First-principles data

Compound  Symmetry  Functional  Volume per atom [A^3/atom]
Cu2AsTe  P-6m2  mBEEF  17